We ran PBEsol on rescaled r2SCAN geometries on a freestanding (110) thin film (t = 1.12 nm) of Mo3Si in Pm-3n (13 atomic layers, symmetric Si termination) (remark: not checked against measurements) and found that its E − E_bulk per atom (0 K, μ of excess atoms set to that of diamond-cubic Si) is 0.292 eV atom⁻¹ and its excess energy per unit nominal surface area at 0 K with diamond-structure silicon as the reference for surplus atoms is 1.82 J m⁻².